Simulation summary

Crystal, Space group, Case, Theory, Remark, Mean phonon-defect scattering rate from the force-constant change alone (0.5 THz) [ns⁻¹], Mean phonon-defect scattering rate from the force-constant change alone (1 THz) [ns⁻¹]
ZnInGaO₄, R3m, "Si on the Zn site (Si_{Zn}), ordered approximant, net defect charge +2 e, 1×10²⁶ defects/m³, e-ph scattering omitted", r2SCAN + T-matrix and Boltzmann transport, "this method missed its lab check on dopants that give free carriers; the defect's scattering is probably a little low; the real, disordered material conducts heat much less well", 0.076, 2.2
ZnO, -, "Al in an interstitial position (Alᵢ), defects of charge +3 at 1 × 10²⁰ cm⁻³, no scattering by free electrons or holes", r2SCAN + T-matrix and Boltzmann transport, "this method missed its lab check on dopants that give free carriers; the defect's scattering is probably a little low; the longest shear waves are probably too slow; rough, as an atom is too loosely held to be harmonic; its structure depends on the supercell's size", 0.31, 7.0